Relaxed structures from a DFT study of interstitial H at the C core of the 30° Shockley partial in SiC (F-43m)

They can include metastable forms and reference structures, such as a clean host or a free molecule. Learned potentials proposed many of the starting structures, and made any amorphous part.

The defect in the dipole's cell (C288HSi288, charge +1), relaxed in r2SCAN:
577
Lattice="16.4965 -15.1155 0.7512 15.6266 15.1155 -0.6638 0 0 12.3218" pbc="T T T"
C 9.607 7.229 -0.275
Si 20.339 5.349 -0.163
C 20.323 7.225 -0.171
Si 11.403 7.852 -0.192
Si 22.093 7.857 -0.227
C 11.42 9.751 -0.173
C 16.857 2.198 -0.054
Si 13.276 2.825 -0.095
Si 18.616 2.833 -0.076
C 13.224 4.711 -0.145
C 18.574 4.714 -0.122
Si 15.004 5.338 -0.122
C 14.987 7.224 -0.134
Si 16.767 7.851 -0.128
C 16.77 9.737 -0.104
Si 13.217 10.37 -0.111
Si 18.548 10.362 -0.122
C 18.566 12.247 -0.069
Si 11.682 0.298 0.032
Si 16.943 0.312 0.032
C 13.26 12.263 -0.043
Si 15.06 12.897 -0.02
C 9.989 -0.37 0.1
Si 9.998 -2.26 0.221
Si 20.629 -2.192 0.185
C 22.519 -5.333 0.319
C 24.319 -2.762 0.337
Si 8.26 -4.828 0.365
Si 24.313 -4.688 0.389
C 8.283 -3.007 0.36
C 6.466 -5.395 0.453
Si 4.706 -2.234 0.553
Si 26.147 -2.177 0.647
C 4.731 -0.339 0.673
C 31.662 -0.321 0.843
Si 3.042 0.318 0.751
C 26.296 -0.283 0.939
Si 29.916 0.321 0.892
C 3.233 2.211 0.916
Si 5.058 2.818 0.979
Si 26.523 2.901 1.138
C 5.097 4.713 1.059
C 26.546 4.766 1.171
Si 6.904 5.319 1.185
Si 8.708 7.87 1.239
C 7.375 -0.51 1.262
C 8.789 2.143 1.305
C 24.751 2.348 1.259
C 10.527 4.702 1.324
Si 22.993 5.388 1.29
C 22.986 7.251 1.295
Si 10.571 2.809 1.376
Si 21.266 2.849 1.41
C 15.906 4.712 1.426
C 21.236 4.728 1.368
Si 12.315 5.335 1.378
Si 17.678 5.341 1.418
C 12.304 7.227 1.361
C 17.659 7.224 1.408
Si 14.092 7.852 1.403
Si 19.433 7.851 1.38
C 14.104 9.743 1.429
C 19.431 9.73 1.399
Si 15.891 10.369 1.446
C 23.089 -0.31 1.505
Si 9.014 0.265 1.543
C 14.188 2.197 1.469
C 19.516 2.205 1.471
Si 15.955 2.827 1.473
C 15.928 12.26 1.506
Si 17.714 12.895 1.496
C 12.551 -0.327 1.603
C 17.847 -0.318 1.59
Si 14.295 0.311 1.576
Si 19.597 0.321 1.561
Si 24.726 0.53 1.588
C 14.395 -12.9 1.689
Si 16.182 -12.268 1.672
C 16.228 -10.38 1.731
Si 18.016 -9.752 1.744
Si 16.221 -4.719 1.739
C 16.175 -2.833 1.689
Si 12.621 -2.212 1.698
Si 17.942 -2.203 1.687
Si 12.693 -9.734 1.78
C 12.692 -7.856 1.798
C 18.031 -7.862 1.765
Si 14.467 -7.23 1.765
Si 19.819 -7.238 1.801
C 14.448 -5.347 1.753
C 19.811 -5.346 1.782
Si 10.896 -4.742 1.809
Si 21.596 -4.715 1.83
C 10.871 -2.862 1.767
C 21.557 -2.823 1.767
Si 7.368 -2.317 1.834
Si 23.332 -2.164 1.792
C 23.415 -7.885 1.916
Si 9.142 -7.258 1.892
C 9.137 -5.401 1.899
C 25.219 -5.33 1.963
Si 5.578 -4.766 2.009
C 5.592 -2.894 2.039
Si 27.025 -4.728 2.108
Si 5.8 0.266 2.126
C 27.063 -2.831 2.181
Si 28.883 -2.216 2.258
C 2.174 -0.326 2.277
Si 0.433 0.317 2.324
C 29.025 -0.321 2.411
Si 27.298 0.328 2.496
C 5.994 2.15 2.507
C 27.377 2.226 2.643
Si 25.662 5.392 2.735
Si 7.823 2.752 2.767
Si 23.889 2.953 2.829
C 7.814 4.669 2.758
C 23.878 4.801 2.818
Si 9.609 5.323 2.835
C 9.609 7.231 2.805
C 22.165 2.226 2.948
C 13.223 4.711 2.936
Si 20.341 5.352 2.916
C 14.988 7.226 2.946
C 20.324 7.229 2.909
Si 11.405 7.855 2.888
Si 22.095 7.865 2.852
C 11.421 9.753 2.908
C 11.494 2.188 2.957
C 16.858 2.198 3.028
Si 13.272 2.823 2.986
Si 18.617 2.833 3.005
C 18.575 4.716 2.958
Si 15.004 5.338 2.958
Si 16.769 7.853 2.952
C 16.776 9.741 2.975
Si 13.218 10.371 2.971
Si 18.557 10.366 2.956
C 13.26 12.265 3.042
C 18.593 12.256 3.005
C 9.859 -0.346 3.146
C 15.191 -0.319 3.133
C 20.491 -0.31 3.128
Si 11.617 0.304 3.104
Si 16.945 0.313 3.116
Si 22.222 0.336 3.054
Si 15.06 12.897 3.063
C 17.056 -12.903 3.199
Si 18.855 -12.273 3.213
C 13.511 -2.837 3.246
Si 15.272 -2.204 3.218
Si 13.53 -12.262 3.251
C 13.567 -10.375 3.303
C 18.904 -10.382 3.283
Si 20.702 -9.765 3.339
Si 15.348 -9.747 3.281
C 15.356 -7.86 3.301
Si 17.137 -7.233 3.302
C 11.785 -5.354 3.343
C 17.122 -5.346 3.288
Si 13.553 -4.72 3.294
Si 18.902 -4.72 3.305
C 18.856 -2.831 3.251
Si 9.959 -2.228 3.291
Si 20.628 -2.196 3.268
C 10.032 -7.86 3.415
C 20.721 -7.866 3.355
Si 11.803 -7.231 3.351
Si 22.516 -7.242 3.43
C 22.522 -5.33 3.398
Si 8.232 -4.76 3.433
C 8.212 -2.878 3.409
C 24.33 -2.749 3.412
C 6.46 -5.38 3.531
Si 24.317 -4.682 3.466
Si 4.755 -2.242 3.619
Si 26.178 -2.189 3.723
C 4.904 -0.348 3.707
Si 3.129 0.307 3.805
C 31.658 -0.322 3.932
C 26.418 -0.317 4.035
Si 29.913 0.32 3.982
Si 24.776 0.529 3.966
C 3.259 2.2 3.988
Si 5.078 2.806 4.048
C 5.106 4.706 4.131
Si 26.541 2.908 4.218
C 24.785 2.343 4.346
C 26.553 4.773 4.25
Si 6.908 5.316 4.262
Si 8.709 7.87 4.318
C 8.774 2.155 4.389
C 10.525 4.704 4.405
C 21.236 4.732 4.449
Si 22.993 5.396 4.376
C 12.305 7.227 4.442
C 22.983 7.26 4.379
C 14.181 2.196 4.55
Si 10.563 2.812 4.459
Si 21.266 2.853 4.488
C 15.904 4.711 4.507
Si 12.314 5.334 4.458
Si 17.676 5.34 4.498
C 17.657 7.223 4.488
Si 14.094 7.852 4.483
Si 19.431 7.85 4.461
C 14.107 9.743 4.508
C 19.428 9.728 4.482
Si 15.895 10.37 4.525
C 23.205 -0.271 4.616
Si 14.274 0.31 4.649
Si 19.595 0.322 4.649
C 19.516 2.206 4.552
Si 15.951 2.826 4.554
C 15.939 12.261 4.584
Si 17.73 12.895 4.57
C 12.513 -0.324 4.671
C 17.845 -0.317 4.675
Si 8.96 0.291 4.654
C 14.395 -12.901 4.77
Si 16.183 -12.269 4.752
C 16.23 -10.379 4.811
Si 18.018 -9.751 4.824
C 18.033 -7.86 4.845
Si 14.468 -7.228 4.846
C 14.448 -5.345 4.834
Si 16.221 -4.718 4.82
C 10.845 -2.847 4.837
C 16.175 -2.833 4.771
C 21.576 -2.809 4.846
Si 12.603 -2.208 4.773
Si 17.942 -2.203 4.769
Si 12.697 -9.73 4.859
C 12.694 -7.852 4.879
Si 19.822 -7.235 4.881
C 19.816 -5.341 4.862
Si 10.885 -4.728 4.885
Si 21.604 -4.707 4.91
Si 23.363 -2.146 4.876
C 23.417 -7.887 4.996
Si 9.133 -7.236 4.966
C 9.118 -5.363 4.967
C 25.219 -5.33 5.044
Si 7.341 -2.312 4.998
C 7.357 -0.488 4.99
Si 5.572 -4.769 5.096
C 5.58 -2.903 5.136
Si 27.025 -4.731 5.192
C 27.062 -2.835 5.272
Si 28.881 -2.213 5.345
C 2.212 -0.324 5.331
Si 5.762 0.299 5.338
Si 0.457 0.316 5.388
C 29.011 -0.316 5.511
Si 27.271 0.342 5.579
C 5.973 2.176 5.608
C 27.383 2.231 5.726
C 7.812 4.672 5.843
Si 25.66 5.395 5.809
Si 7.81 2.757 5.858
Si 23.895 2.916 5.89
C 23.885 4.779 5.895
Si 9.607 5.323 5.918
C 9.609 7.231 5.886
Si 22.092 7.867 5.935
C 11.487 2.188 6.04
C 22.166 2.231 6.026
C 13.221 4.71 6.017
C 18.573 4.715 6.039
Si 15.002 5.337 6.039
Si 20.339 5.352 5.996
C 14.987 7.225 6.028
C 20.322 7.229 5.991
Si 11.405 7.852 5.969
Si 16.767 7.851 6.033
C 11.423 9.749 5.989
Si 18.553 10.364 6.04
Si 22.263 0.357 6.114
C 16.854 2.197 6.107
Si 13.266 2.823 6.068
Si 18.615 2.833 6.084
C 16.774 9.739 6.057
Si 13.221 10.369 6.051
C 13.267 12.263 6.12
C 18.585 12.252 6.091
Si 15.07 12.897 6.141
C 15.176 -0.319 6.208
C 20.52 -0.304 6.2
Si 11.609 0.304 6.195
Si 16.936 0.312 6.194
C 17.065 -12.904 6.274
Si 13.536 -12.261 6.332
Si 18.864 -12.277 6.288
C 13.501 -2.835 6.321
C 18.863 -2.828 6.329
Si 15.265 -2.204 6.295
Si 20.637 -2.192 6.344
C 9.858 -0.347 6.253
C 13.57 -10.374 6.383
C 18.908 -10.385 6.359
Si 20.705 -9.766 6.414
Si 15.351 -9.746 6.361
C 15.358 -7.86 6.381
C 20.723 -7.867 6.432
Si 11.8 -7.226 6.428
Si 17.139 -7.233 6.381
C 11.778 -5.348 6.419
C 17.125 -5.345 6.367
Si 13.548 -4.718 6.371
Si 18.905 -4.718 6.384
Si 9.953 -2.229 6.383
C 10.025 -7.85 6.49
Si 22.517 -7.244 6.509
C 22.521 -5.333 6.479
Si 8.23 -4.765 6.533
Si 24.315 -4.689 6.548
C 8.214 -2.899 6.535
C 24.323 -2.76 6.498
C 6.457 -5.382 6.618
Si 4.736 -2.238 6.712
Si 26.152 -2.191 6.799
C 4.821 -0.339 6.827
Si 3.092 0.312 6.9
C 31.681 -0.322 7.004
C 26.312 -0.291 7.085
Si 29.932 0.32 7.051
C 3.246 2.207 7.073
Si 5.061 2.827 7.138
C 5.1 4.718 7.215
Si 26.542 2.905 7.289
C 26.548 4.768 7.326
Si 6.905 5.318 7.346
C 24.766 2.337 7.425
Si 22.993 5.391 7.449
Si 8.708 7.869 7.4
C 8.766 2.146 7.477
Si 10.557 2.807 7.544
C 10.521 4.7 7.488
C 21.236 4.731 7.529
Si 12.312 5.332 7.541
C 12.303 7.225 7.524
C 22.984 7.256 7.457
Si 19.43 7.85 7.543
Si 24.757 0.527 7.611
C 14.178 2.195 7.63
C 19.516 2.206 7.63
Si 15.948 2.825 7.634
Si 21.264 2.854 7.566
C 15.902 4.71 7.587
Si 17.675 5.34 7.578
C 17.656 7.222 7.569
Si 14.092 7.85 7.565
C 14.105 9.742 7.59
C 19.427 9.728 7.565
Si 15.893 10.369 7.608
C 17.85 -0.317 7.746
C 23.133 -0.299 7.703
Si 14.271 0.31 7.731
Si 19.601 0.323 7.72
C 15.935 12.26 7.668
Si 17.725 12.895 7.658
C 14.403 -12.901 7.85
Si 16.19 -12.27 7.83
C 16.176 -2.833 7.846
Si 17.944 -2.203 7.845
C 12.509 -0.325 7.758
Si 8.961 0.281 7.78
C 16.233 -10.381 7.89
Si 18.02 -9.753 7.902
Si 12.697 -9.732 7.936
C 18.034 -7.862 7.925
Si 14.468 -7.229 7.924
C 14.448 -5.346 7.91
C 19.814 -5.344 7.942
Si 16.222 -4.718 7.897
C 10.844 -2.848 7.924
C 21.566 -2.818 7.929
Si 12.601 -2.209 7.856
C 12.693 -7.855 7.954
Si 9.134 -7.239 8.049
Si 19.821 -7.238 7.96
Si 10.885 -4.729 7.968
Si 21.6 -4.715 7.99
Si 23.347 -2.175 7.962
C 23.416 -7.886 8.078
C 9.119 -5.367 8.059
C 25.219 -5.332 8.125
Si 7.338 -2.313 8.113
Si 5.57 -4.768 8.181
C 5.576 -2.9 8.223
Si 27.025 -4.732 8.268
C 27.062 -2.832 8.34
C 7.352 -0.472 8.283
Si 28.884 -2.219 8.418
C 2.201 -0.324 8.431
Si 5.709 0.302 8.392
Si 0.449 0.315 8.479
C 29.019 -0.321 8.568
Si 27.3 0.34 8.646
C 5.954 2.179 8.684
C 27.383 2.23 8.801
Si 7.799 2.746 8.943
C 7.808 4.665 8.926
Si 25.664 5.39 8.887
Si 23.878 2.946 8.986
C 23.881 4.791 8.975
Si 9.604 5.317 9.001
C 9.607 7.227 8.967
Si 22.093 7.864 9.016
C 11.487 2.182 9.123
C 22.16 2.23 9.109
Si 13.266 2.82 9.15
C 13.22 4.708 9.098
C 18.574 4.715 9.118
Si 15.001 5.336 9.12
Si 20.339 5.352 9.077
C 14.986 7.223 9.108
C 20.323 7.228 9.071
Si 11.402 7.852 9.05
Si 16.767 7.851 9.114
C 16.774 9.739 9.138
C 11.419 9.752 9.07
Si 13.216 10.37 9.132
Si 18.553 10.365 9.122
Si 22.218 0.349 9.222
C 16.856 2.198 9.185
Si 18.615 2.833 9.163
C 13.257 12.264 9.202
C 18.586 12.255 9.177
Si 15.058 12.897 9.222
C 15.189 -0.32 9.28
C 20.496 -0.31 9.288
Si 11.615 0.297 9.297
Si 16.943 0.313 9.268
C 17.06 -12.904 9.359
Si 13.539 -12.259 9.409
Si 18.858 -12.276 9.374
C 18.906 -10.384 9.442
Si 15.351 -9.746 9.439
C 17.123 -5.346 9.446
Si 13.552 -4.722 9.449
C 13.51 -2.839 9.396
C 18.858 -2.831 9.41
Si 15.271 -2.205 9.371
Si 20.631 -2.198 9.429
H 7.531 -0.434 9.365
C 9.865 -0.348 9.382
C 13.569 -10.374 9.461
Si 20.702 -9.762 9.499
C 15.356 -7.86 9.46
C 20.721 -7.864 9.515
Si 11.803 -7.233 9.505
Si 17.138 -7.233 9.461
C 11.785 -5.357 9.494
Si 18.903 -4.72 9.465
Si 9.96 -2.23 9.478
C 10.031 -7.865 9.564
Si 22.516 -7.243 9.591
C 22.521 -5.332 9.56
Si 8.234 -4.764 9.631
Si 24.316 -4.691 9.63
C 24.326 -2.758 9.578
C 6.459 -5.382 9.701
C 8.213 -2.889 9.65
Si 4.742 -2.237 9.804
Si 26.166 -2.201 9.877
C 4.853 -0.339 9.933
Si 3.102 0.309 9.999
C 31.652 -0.321 10.084
Si 29.907 0.321 10.138
C 26.373 -0.311 10.162
C 3.243 2.205 10.158
Si 5.056 2.822 10.222
Si 24.751 0.527 10.26
C 5.097 4.717 10.298
Si 26.545 2.907 10.374
C 26.549 4.768 10.406
Si 6.902 5.318 10.427
C 24.777 2.332 10.502
Si 22.991 5.389 10.536
C 22.985 7.25 10.537
Si 8.707 7.869 10.481
C 8.752 2.121 10.569
Si 10.554 2.793 10.626
C 10.517 4.691 10.569
C 21.233 4.73 10.609
Si 12.31 5.328 10.621
C 12.301 7.222 10.603
C 17.657 7.222 10.649
Si 14.09 7.849 10.644
Si 19.431 7.849 10.623
C 19.427 9.727 10.646
C 14.188 2.196 10.709
C 19.511 2.205 10.71
Si 15.954 2.827 10.713
Si 21.259 2.853 10.653
C 15.905 4.711 10.667
Si 17.677 5.34 10.659
C 14.103 9.74 10.669
Si 15.89 10.367 10.687
C 15.927 12.258 10.745
Si 17.712 12.895 10.736
C 12.558 -0.33 10.829
C 17.84 -0.318 10.827
C 23.189 -0.278 10.784
Si 14.297 0.31 10.806
Si 19.587 0.322 10.808
C 14.393 -12.9 10.931
Si 16.182 -12.268 10.912
C 16.174 -2.834 10.927
Si 12.621 -2.215 10.932
Si 17.94 -2.203 10.926
C 16.229 -10.379 10.971
Si 18.017 -9.751 10.984
Si 12.696 -9.732 11.018
C 12.692 -7.855 11.036
C 18.032 -7.86 11.005
Si 14.467 -7.229 11.005
Si 19.82 -7.236 11.042
C 14.447 -5.347 10.991
C 19.814 -5.341 11.023
Si 10.896 -4.745 11.043
Si 16.22 -4.719 10.978
C 10.872 -2.868 10.996
C 21.573 -2.811 11.009
Si 23.359 -2.16 11.047
Si 8.957 0.257 10.975
Si 9.142 -7.262 11.122
C 9.139 -5.408 11.124
Si 21.602 -4.71 11.072
C 23.414 -7.886 11.158
C 25.217 -5.332 11.206
Si 5.573 -4.771 11.264
C 5.576 -2.903 11.315
Si 7.345 -2.319 11.269
Si 27.022 -4.729 11.353
C 27.054 -2.827 11.431
Si 28.873 -2.212 11.504
C 2.17 -0.324 11.502
Si 5.707 0.288 11.544
Si 0.432 0.318 11.551
C 28.988 -0.314 11.662
C 7.343 -0.498 11.829
Si 27.245 0.351 11.759
C 5.951 2.177 11.767
C 27.373 2.235 11.888
Si 7.797 2.754 12.025
C 7.806 4.67 12.005
Si 25.66 5.384 11.973
Si 23.882 2.913 12.068
C 23.881 4.775 12.051
Si 9.604 5.319 12.08
C 11.505 2.183 12.199
C 22.155 2.225 12.184
Si 22.24 0.347 12.291
C 17.053 -12.902 12.439
C 15.191 -0.32 12.37
C 20.498 -0.305 12.353
Si 13.53 -12.26 12.494
Si 18.852 -12.271 12.454
C 13.566 -10.374 12.544
C 18.903 -10.381 12.522
Si 15.348 -9.747 12.522
C 15.355 -7.86 12.542
Si 17.136 -7.233 12.543
C 17.122 -5.345 12.528
Si 13.553 -4.722 12.533
Si 18.902 -4.719 12.546
C 13.513 -2.839 12.483
C 18.857 -2.83 12.49
Si 15.273 -2.205 12.456
Si 20.7 -9.764 12.58
C 20.72 -7.866 12.597
Si 11.802 -7.235 12.59
C 11.786 -5.359 12.58
C 10.03 -7.868 12.65
Si 22.514 -7.243 12.671
